r2SCAN+U run on Cs2FeO(PO4) [C2221] finished: largest atomic moment = 3.71 μB, magnetisation = 0.00 T, lead of parallel spins over the best other order = -217 meV per magnetic atom
r²SCAN run on K3FeO4 (potassium ferrate(V)) [I-42m] finished: largest atomic moment = 2.11 μB, magnetisation = 0.00 T, lead of parallel spins over the best other order = -1 meV per magnetic atom